{"formula": "CuO6RuTe", "sg": "No. 15", "xc": "r2SCAN", "dNN(Te–O) [Å]": 1.94, "dNN(Ru–O) [Å]": 1.95, "dNN(Cu–O) [Å]": 2.05}
{"formula": "IrMo2Ta3", "sg": "No. 123", "xc": "r2SCAN", "hyperbolic bandwidth [eV]": 0.00, "mean ε2 over 800–2500 nm (interband only, no Drude term)": 52}
{"formula": "CaPd2Zn3", "sg": "No. 63", "xc": "r2SCAN", "computed energy gap [eV]": 0.00}
{"formula": "Sr2MgSi2O7", "sg": "P21/c", "xc": "r2SCAN", "hull distance [meV per atom]": 23, "E_coh [eV atom⁻¹]": 6.10, "theoretical density [g/cm^3]": 3.76}